DFT results

r2SCAN-D4//ωB97X-D3(BJ) run on the gas-phase oxidative addition IrCl3 + N2H4 → Ir(NH2)2Cl3 (remark: the same calculation in ωB97M-V missed its lab check on activation energies; strong spin-orbit coupling is left out) finished: enthalpy of activation at 298 K (triplet pathway, from separated reactants) = -69.3 kJ/mol